Simulation summary

At the r²SCAN+U level, Al₂VO₄ (P3̄m1) shows a calculated minimum vertical gap between the valence and conduction bands of 0.79 eV.

According to r²SCAN, Th₂BC (Cmcm) has a bulk modulus K of 103 GPa.